DFT results

| crystal | space group | case | method | magnetic-ion character at the poorer band edge in DMFT, set to 0 if gapless or if a wide band determines the gap [%] |
|---|---|---|---|---|
| pyrochlore La₂Ir₂O₇ | - | double counting: following, kelvin: 600 | r²SCAN+DMFT at 600 K | 0.00 |
| hexagonal dicobalt boride | No. 180 | double counting: fixed, kelvin: 600 | r²SCAN+DMFT at 600 K with a fixed double counting | 0.00 |
| perovskite CdVO3 | Pnma | u: 8.0, double counting: following, kelvin: 600 | r²SCAN+DMFT at 600 K with U = 8 eV | 0.00 |
| monoclinic Cu(BF₄)F₂ | No. 12 | double counting: following, kelvin: 600 | r²SCAN+DMFT at 600 K | 50 |